crystal; space group; case; functional; surface energy [J/m²]
hexagonal Ru3Si2VZr3(10-10) slab; P-62m, no. 189; 22.9 Å film; PBE; 2.54